formula	symmetry	case	functional	V/N [Å³/atom]
LaPt2Ag3	P6/mmm	-	r2SCAN+rVV10	19.6
In2GaAlP3Sb	Cm	+1% biaxial strain in the (001) plane	hybrid DFT (HSE06)	25.2
BaMgAg	P4/nmm	-	hybrid DFT (HSE06)	32.9
intermetallic Nb3VRu2	Pm	-	MACE-MPA-0 (machine-learned potential)	15.9